fcc niobium by PET-OMat-S (machine-learned potential) → energy per atom referenced to the P6/mmm structure 96.50 meV/atom